Simulation summary

With PBE0-D3(BJ)//ωB97X-D3(BJ), we obtain for the gas-phase formation of Ta(CH3O)2I3 and HI from Ta(CH3O)I4 and CH3OH by protonolysis (remark: the same calculation in ωB97M-V missed its lab check on activation energies) an activation enthalpy at 298 K (from separated reactants, singlet path) of -10.4 kJ/mol.